{"compound": "reduced-density amorphous InGaZnO4 (ρ = 5.53 g cm⁻³)", "system": "O atom (bonded to 2 In and 1 Ga; 3.41 Å from the defect) at interstitial H (charge +1; as a hydroxyl; nearest metals Zn at 2.6 Å, In at 2.7 Å, In at 2.8 Å, Ga at 3.2 Å and Ga at 3.2 Å)", "method": "r2SCAN", "remark": "not checked against measurements; a learned potential made the glass; includes a lasting rearrangement of the glass; without the cell's charged background, about 0.2 eV higher per unit of positive charge; with the core hole its sign may differ", "initial-state O 1s core-level binding energy shift relative to the O average in the defect-free film [eV]": 0.14, "ΔEB(O 1s, initial state) with respect to the same site in the defect-free cell [eV]": 0.05}